- In0.1875Ga0.8125N/In0.3125Al0.6875N on ZnO(0001): HSE06 + spin-orbit coupling (remark: this method failed a lab check: barrier for holes) hole barrier from the first layer into the second 0.329 eV
- In0.125Al0.4375Ga0.4375N/In0.25Al0.75N on GaN(10−10): HSE06 + spin-orbit coupling (remark: this method failed a lab check: barrier for holes) hole barrier from the first layer into the second 0.108 eV
- junction between LaLu0.75Al0.25O3 and PbSnO3, strained to PbSnO3 (001): a dielectric-dependent hybrid + spin-orbit coupling (remark: the hole barrier from the first layer into the second missed its lab check) hole barrier from the first layer into the second -0.234 eV